3C-SiC(001) contacted by Rh₃Se₈ / r2SCAN with HSE06 band edges (remark: this method failed its lab check) / electron injection barrier -0.10 eV / hole injection barrier 2.32 eV
P4/mmm TiAlN2(001) [rock salt (100)] on P-4m2 AlInP2(100) [zincblende (110)] / r2SCAN+rVV10 with HSE06 band edges (remark: this method failed a lab check: a barrier's change between two metals on one substrate) / electron injection barrier 0.87 eV / hole injection barrier 1.31 eV
SiGe(110) contacted by NiP / r²SCAN / interfacial energy 1.09 J/m²
L12 HfIr₃(111) on top of hexagonal MoS₂(0001) / r2SCAN+rVV10 with HSE06 band edges (remark: this method failed a lab check: a barrier's change between two metals on one substrate) / electron injection barrier 0.49 eV / hole injection barrier 0.96 eV
amorphous B0.9Hf0.1O1.55 on Si / r2SCAN with hybrid band edges (remark: a learned potential made the glass; this method failed its lab check) / Ec(insulator) - Ec(semiconductor) 2.828 eV / Ev(semiconductor) - Ev(insulator) 5.524 eV
Pb(111) on VB(101) (CrB structure) / r2SCAN+rVV10 / W_sep 1.82 J/m² / metal–substrate work of adhesion Wa (not exceeding 2σ_metal) 0.93 J/m² / contact angle 0 deg / film–substrate separation 2.06 Å
CaFe2O4-type SrIn₂O₄(001)/rhombohedral Th₃N₄(0001) heterojunction / r2SCAN+rVV10 with HSE06 band edges / Ev(film) - Ev(substrate) -2.97 eV / Ec(film) - Ec(substrate) -1.72 eV
crystalline AuRu on amorphous HfO2 with 4.5 O/nm² between them / r²SCAN (remark: a learned potential made the glass; this method failed its lab check) / effective gate work function φm,eff 5.616 eV
crystalline Hf3Ta on amorphous ZrO2 / r²SCAN (remark: a learned potential made the glass) / vacuum work function of the separated metal slab 3.844 eV / unrelaxed work of adhesion 4.753 J/m²
tetragonal ZnSnAs₂(110)/cubic GaAs(110) heterojunction / r2SCAN+rVV10 with HSE06 band edges (remark: not checked against measurements) / Ev(film) - Ev(substrate) 0.09 eV / Ec(film) - Ec(substrate) -0.57 eV
zinc-blende BeTe(100) deposited on cubic GaSb(110) / r2SCAN+rVV10 / W_sep 0.57 J/m² / minimum interfacial distance 2.30 Å / interfacial dipole shift 0.74 eV
AlGaAs₂(110) contacted by Al / r2SCAN with HSE06 band edges (remark: this method failed a lab check: a barrier's change between two contacts on one III–V crystal; this method failed a lab check: a barrier's change between two nitrides or other such compounds on Si or Ge) / electron injection barrier 0.88 eV / hole injection barrier 0.86 eV
single-layer WS₂ supported on Bi(0001) / r2SCAN+rVV10 with HSE06 band edges (remark: this method failed a lab check: a barrier's change between two contacts, against spectra) / electron injection barrier 0.352 eV / hole injection barrier 1.715 eV
R-3m TlBiS2(0001) on Fm-3m Rb2PtCl6(111) / r2SCAN+rVV10 with HSE06 band edges / Ev(film) - Ev(substrate) 2.64 eV
Al substituting for Ge or Si at the interface between Si₀.₅Ge₀.₅ and the Ge(001) substrate, 1.55×10¹⁴ atoms/cm² / r²SCAN (remark: the alloy is an ordered stand-in) / energy change on moving the impurity from the main interface site to a substitutional site in the germanium interior -0.03 eV / energy at the substitutional site in the sixth Ge atomic layer relative to the main interface site -0.02 eV / E_rel (substitutional, Ge atomic layer 3, main interface site = 0) 0.00 eV / energy at the substitutional site in the second Ge atomic layer relative to the main interface site 0.01 eV / site energy w.r.t. the main interface site (substitutional, 1st Ge atomic layer) 0.09 eV / relative energy E_rel at the germanium site in the 1st atomic plane of Si₀.₅Ge₀.₅ (main interface site taken as zero) 0.10 eV
orthorhombic Ag₂BaSnS₄(001) deposited on half-Heusler HoAuSn(110) / r2SCAN+rVV10 / W_sep 1.61 J/m² / minimum interfacial distance 2.61 Å / interfacial dipole shift 0.49 eV